Simulation summary

## the aqueous cleavage of the Ge-Si bond of Ge(GeH3)(SiH3)(OH)-SiH3 (a cluster model of SiGe) by water, 3 further explicit waters, in pure water, direct path with no adduct
PBE0-D3(BJ)/SMD//B3LYP-D4 results
remark: this method missed its lab check; the change with temperature is unreliable; ωB97M-V's barriers for Ge and SiGe are far above those from measured etch rates
per-bond log10 TST rate (rate in s⁻¹) in water alone at T = 80 °C: -12.4
per-bond log10 TST rate (rate in s⁻¹) in water alone at T = 160 °C: -9.2

## perovskite SrTiO₃ with 1 Zn and 2 Ta both substituting for Ti per 8 formula units, most stable configuration found, fully relaxed, P1 symmetry, pseudocubic a ≤ b ≤ c, clamped single-domain values at 0 K
r2SCAN+rVV10 with PBEsol's Born charges and ε∞ results
remark: this method missed its lab check; a very soft mode makes the permittivity uncertain along one axis; the cell is polar, so this may be a frozen ferroelectric's response; its symmetry isn't settled; omits the quantum motion that keeps real SrTiO3 non-polar
minimum eigenvalue of the total (electronic + ionic) dielectric tensor: 61.5
median eigenvalue of the static permittivity tensor εs: 180
largest principal static dielectric constant: 189

## rearranged OH-terminated amorphous SiO₂ after adsorption of 4.1 HF/nm², surface unit cell of 1.45 nm²
r2SCAN+rVV10 results
remark: a rebuilt layer, which a real surface needn't reach; from a provisional projection; one patch of a glass that a learned potential made
⟨ICOHP⟩ of H–O bonds, added H bound to 1 O: -9.08 eV
mean ICOBI per H–O bond, added H with 1 O neighbours: 0.72

## wurtzite zinc(II) oxide in P6₃mc, vacancy–Cu complex (V(Zn)–Cu(Zn)), charge -1, spin 1, about Cs symmetry, nucleus: Cu with 4 O at 1.82 to 1.93 Å, part of the defect and with the most spin
DFT-HSE06 results
integrated spin magnetization in the atom's Voronoi volume: 0.982 electrons
s contribution to the site's PAW-sphere spin magnetisation: -0.006 electrons
spin-up minus spin-down p occupation in the atom's PAW sphere: 0.012 electrons
atomic d spin population ρd (PAW sphere): 0.960 electrons

## one absorbed water molecule (undissociated or split into a hydroxyl pair) in an amorphous oxide with cation ratio In:Ga:Zn = 2:1:2, charge 0, as a whole molecule, with O bonded to Zn at 2.07 Å
DFT-r2SCAN results
remark: a learned potential made the glass
highest harmonic frequency from a partial Hessian of the defect atoms only: 3586 cm-1
Bader charge q_Bader of that O: -1.25 e

## 3-layer stack of WSi2N4 in AbBcBbA CaAbAaC AbBcBbA stacking, anion positions in capital letters, lowest atomic plane first
optB86b-vdW results
remark: not checked against measurements
absolute VBM position (referenced to the vacuum above): -5.144 eV
EC − E_vac,top: -3.233 eV

## AlMe2Cl adsorbed on AlN(10-10), with one NH2 on each top Al and one H on each top N, coverage 1.08 per nm², intact
r2SCAN+rVV10 results
min. d(Al–N), adsorbate Al to surface N: 1.97 Å
shortest H···Cl hydrogen-bond distance (surface N-H donor): 2.35 Å
largest change in Al–Cl bond distance upon adsorption: 0.110 Å
largest change in Al–C bond distance upon adsorption: 0.036 Å

## SiMe3(OH) adsorbed on bare RuAl(110), molecular adsorption, coverage 1.00 nm⁻²
vdW-DF2 results
min. d(O–Ru), adsorbate O to surface Ru: 2.44 Å

## Mo(CO)₃(ads) on O-precovered Mo(110) with an O areal density of 11.4 × 10^14 cm⁻², 1.75 nm² surface supercell
RPBE//rev-vdW-DF2 results
remark: the same calculation in rev-vdW-DF2 missed its lab check on clean surfaces; the layer rearranges into a higher form than its reference, and a lower one may exist; the layer has a lower arrangement that the search missed; the clean surface's cell may differ in width
ΔΔE_ads vs. clean surface (positive = weaker binding): 2.56 eV

## W-O scission by HO₂⁻(aq) (no O-O scission in the anion, WO₃ modeled as the cluster WO₂(OH)-OWO₂OH), explicit solvation by 3 further H2O, 1 mol dm⁻³ etchant, mechanism in which the metal first coordinates the new ligand
PBE0-D3(BJ)/SMD//B3LYP-D4 results
remark: this method missed its lab check; includes the metal's uptake of water; the metal may hold too few waters; forms with a further bridge, which can be much lower, were left out
relative Gibbs energy of the pre-reactive complex (25 °C, separated reactants as zero): -104.0 kJ mol⁻¹
ΔG(INT1) at 25 °C relative to separated reactants (scissile bond intact, incoming non-water ligand coordinated to the metal): -90.7 kJ mol⁻¹
G(INT2) − G(separated reactants) at 25 °C (bond intact, new non-aqua ligand on the metal): -88.3 kJ mol⁻¹
ΔG(separated reactants → product complex) at 25 °C: -75.8 kJ mol⁻¹

## bare Mo(110) versus amorphous SiO2 with 4.1 OH per nm², initial uptake of bis(ethylbenzene)molybdenum after the inhibitor acetylacetone (enol) (100 Pa; a full layer wherever it stays), precursor at 10 Pa
transition-state theory on r2SCAN+rVV10 (no better than guessing on published processes) results
remark: this method missed its lab check on sticking probabilities; first steps on ideal surfaces, not a film's selectivity; one patch of a glass that a learned potential made; the limits are for a further step that takes 1 s or no time; the slab has a lower form; this approach missed its lab check on selectivity; uptake on Mo(110) is rough; uptake on SiO2 is rough
log10 uptake-rate ratio, Mo(110) over SiO₂, at 150 °C (lower bound): -16.0
log10 uptake-rate ratio, Mo(110) over SiO₂, at 250 °C (lower bound): -12.3
log10 uptake-rate ratio, Mo(110) over SiO₂, at 350 °C (lower bound): -9.8
upper bound of log_10(r_Mo(110)/r_SiO₂), r = uptake rate, at 150 °C: -14.5
upper bound of log_10(r_Mo(110)/r_SiO₂), r = uptake rate, at 250 °C: -8.5
upper bound of log_10(r_Mo(110)/r_SiO₂), r = uptake rate, at 350 °C: -4.4

## tetragonal (P42/nmc) ZrO2 with Zn on 3.12% of the cation sites and compensating vacancies on 1.56% of the O sites, clamped to the polar phase's (111) plane at -2% biaxial strain, in its own lowest orientation, one quasi-random Zr31ZnO63 cell
r2SCAN+rVV10 results
average QTAIM atomic charge of Zn: 1.36 e
average QTAIM atomic charge of Zr: 2.69 e
average QTAIM atomic charge of O: -1.35 e

## hydroxylated (001) face of monoclinic-phase HfO₂ with bridge-bonded OH at an areal density of 7.6 nm⁻², band of the O-H stretch of hydrogen-bonded OH bonded to two Hf (the higher in wavenumber of 2 such; one mode per cell) at the reacting site after the step O-H* + SiMe3(NMe2) → O-SiMe3* + HNMe2, 1.1 nm² supercell
DFT-PBEsol results
remark: the product may have lower forms
d_avg of the bonds involved in the stretching mode: 1.007 Å

## calcium-doped Hf₀.₅Zr₀.₅O₂ in the polar Pca2_1 phase, Ca on 3.12% of cation sites with compensating V_O on 1.56% of O sites, (001) thin film, in-plane biaxial strain -2%, one Zr₁₆Hf₁₅CaO₆₃ quasirandom supercell, homogeneous ferroelectric switching with the path passing through the tetragonal polymorph
DFT-r2SCAN results
remark: the same calculation in r2SCAN+rVV10 missed its lab check; real films switch at far lower fields
Ec,int from the path's maximum slope, forward direction: 10.7 MV/cm
intrinsic coercive field from max. dE/dP along the path, backward switching: 8.6 MV/cm

## H_i point defect near the interface of a-Al₂O₃ on a-InGa₃Zn₂O₈, amorphous InGa₃Zn₂O₈ layer, 1.3 Å away from interface 2, bonded to 1 oxygen when the charge is +1, and to 1 gallium and 1 indium when it is -1
DFT-HSE06 results
remark: one site in one model
total spin moment in charge state 0: 1 μB
intrinsic atomic orbital charge, H atom, q = 0: 0.06 e
highest Hirshfeld atomic spin density, on H, q = 0: 0.59 μB

## gas-phase conversion of Rh(CH₂CHCH₂)(CO)₂ to Rh(NH₂NH)(CO)₂ via protonolysis by N₂H₄ with release of CH₃CHCH₂
transition-state theory with Eckart tunneling on PBE0-D3(BJ)//ωB97X-D3(BJ) results
remark: the same calculation in ωB97M-V missed its lab check on rates
log10 of the high-pressure-limit rate constant (cm³ molecule⁻¹ s⁻¹) at 100 °C: -22.5
log10 of the high-pressure-limit rate constant (cm³ molecule⁻¹ s⁻¹) at 200 °C: -20.9
log10 of the high-pressure-limit rate constant (cm³ molecule⁻¹ s⁻¹) at 300 °C: -19.7
log10 of the high-pressure-limit rate constant (cm³ molecule⁻¹ s⁻¹) at 400 °C: -18.9

## gaseous Ni(N(CH3)2)Cp
ωB97M-V//ωB97X-D3(BJ) results
remark: the singlet is spin-contaminated, so the true gap may be twice this
S–T gap (E_singlet − E_triplet): 39.5 kJ mol⁻¹

## MoOI₄(ads) on Si-terminated MoSi₂(112), tetragonal phase
r2SCAN+rVV10//rev-vdW-DF2 results
remark: the same calculation in rev-vdW-DF2 missed its lab check on binding energies; the surface itself rearranges; some starts fell apart, so it may be short-lived
harmonic Gibbs free energy of adsorption at 10 Pa and 200 °C: -3.22 eV
harmonic Gibbs free energy of adsorption at 10 Pa and 300 °C: -2.92 eV
harmonic Gibbs free energy of adsorption at 10 Pa and 400 °C: -2.63 eV

## amorphous In-Ga-Zn oxide (In:Ga:Zn = 4:1:1), O atom (bonded to 3 In; 3.08 Å from the defect) at interstitial H (charge +1; as a hydroxyl; nearest metals In at 2.7 Å, In at 2.8 Å, In at 2.9 Å, In at 3.0 Å and In at 3.1 Å)
HSE06 on r2SCAN geometries results
remark: such values missed their lab check; a learned potential made the glass; includes a lasting rearrangement of the glass
oxygen-17 quadrupolar coupling C_Q: 5.07 MHz

## germanium-I, C–Al complex (C(Ge)–Al(Ge)), at the measured lattice, charge -1, atom: Al with 1 C at 2.06 Å and 3 Ge at 2.50 to 2.51 Å, part of the defect
r2SCAN ΔSCF results
remark: such values missed their lab check, which had only other elements; one k-point can split like atoms by about 0.3 eV
Al 2p core-level shift with respect to Al_Ge in the -1 charge state: 0.55 eV
initial-state contribution to the Al 2p core-level shift relative to substitutional Al on the Ge site in charge state -1: 0.46 eV
final-state component of the Al 2p CLS (vs. Al_Ge with q = -1): 0.09 eV

## hexagonal titanium in P6₃/mmc, B–vacancy complex, CN(B–Ti) = 12, incl. E_f(vacancy), ref. rhombohedral α-B
r2SCAN+rVV10 on rescaled r2SCAN geometries results
remark: not checked against measurements
energy of solution ΔE_sol (ZPE not included): 0.82 eV

## decomposition of surface-bound SiHF₂ to surface-bound SiHF and fluorine adatom on Rh(211)
rev-vdW-DF2 results
remark: this method missed its lab check; only an estimate, as no saddle converged; further bonds break past the saddle
activation barrier relative to the adsorbed reactant: 0.70 eV

## the reaction SiCl2F2* → SiClF2* + Cl* on Si-terminated C54-TiSi2(111)
harmonic transition-state theory on RPBE//rev-vdW-DF2 results
common logarithm of the rate constant of the back reaction in s⁻¹ per site, at 300 °C and unit coverages: 3.2
log10 of the reactive uptake coefficient per gas-surface collision at T = 300 °C: -13.3

## triply charged cation [Rh(H₂O)₆]³⁺ in water, octahedral, S = 0
B3LYP-D4/C-PCM with no outer waters results
O–H bond length for the most positively charged H: 0.976 Å
ZPE: 412.5 kJ mol⁻¹
co-ordination number of the rhodium centre: 6

## gas-phase reaction HN(CH3)2 → CH3NHCH2 + H
r2SCAN+rVV10//PBE0-D3(BJ) results
remark: not checked against measurements
ΔrH(298 K): 364.4 kJ mol⁻¹

## a-Ga-Zn-O (cation ratio Ga:Zn = 2:1), H atom (neighbours Zn at 1.71 Å (which has 4 O), Ga at 1.91 Å (5 O); nearest O at 2.35 and 2.36 Å) with the most spin in its sphere at interstitial H (charge 0; as H on metal; nearest metals Zn at 1.7 Å, Ga at 1.9 Å, Ga at 2.6 Å, Zn at 2.8 Å and Ga at 3.4 Å)
DFT-r2SCAN results
remark: a learned potential made the glass; the structure isn't a minimum in HSE06; this form is never the stable one in HSE06
¹H isotropic hyperfine coupling constant: 893 MHz
principal ¹H hyperfine coupling constant of least magnitude: 889 MHz
intermediate-magnitude principal value of the ¹H hyperfine tensor: 892 MHz
principal hyperfine parameter Aii of ¹H (largest in magnitude): 898 MHz

## clean Cu(111) surface, reaction Hf(NMe2)4 → C8H23HfN4* + H* (by C-H scission; Hf(NMe2)4 = tetrakis(dimethylamido)hafnium) at a full inhibitor layer of benzotriazole (bound by benzotriazole → C6H4N3* + ½ H2; 4.7 per nm²), 1.48 nm² periodic slab, gas held at 10 Pa
transition-state theory on rev-vdW-DF2//r2SCAN+rVV10 results
remark: not checked against measurements; a surface atom is drawn up, over an unknown barrier; from a constrained structure, not a true saddle; with estimated vibrations
log10(k/s⁻¹) from the adsorbed state at 250 °C: -25.6

## decomposition of surface-bound CHCHCHCC to surface-bound CCHCHCC and hydrogen adatom on Ru(10-11)
harmonic transition-state theory on r2SCAN+rVV10//rev-vdW-DF2 results
remark: the same calculation in rev-vdW-DF2 missed its lab check on barriers
log10(k1/s⁻¹), forward step, T = 200 °C: 10.6
log10(k1/s⁻¹), forward step, T = 300 °C: 11.1
log10(k1/s⁻¹), forward step, T = 400 °C: 11.5
common logarithm of the rate constant of the back reaction in s⁻¹ per site, at 300 °C and unit coverages: 6.9

## wz-AlN with a cation-site La concentration of 8.33%, (0001) film, equibiaxial strain +1%, one SQS realization (Al₄₄La₄N₄₈), single polarization domain
r2SCAN+rVV10 results
remark: this method missed its lab check
piezoelectric modulus d33,f of a laterally clamped film along the surface normal: 5.38 pm/V

## the gas-phase dissociative ionization e⁻ + TeOF2 → TeOF⁺ + F + 2 e⁻
r2SCAN-D4//ωB97X-D3(BJ) results
remark: not checked against measurements
thermochemical threshold Eth(0 K): 13.56 eV

## gaseous TaClBr⁻, triplet, anion of: bromochlorotantalum
ωB97X-D3(BJ) results
remark: a ground state's spin is unsure
E_ZPE: 0.041 eV

## an extra Zn atom in amorphous silicon oxycarbide with 9% C and no H, charge +1, Fermi level at mid-gap, mean over cells' lowest sites
DD-PBE0 on r2SCAN geometries results
remark: not checked against measurements; the glass is a bond-switching model
solution energy (atomic Zn reference): 0.54 eV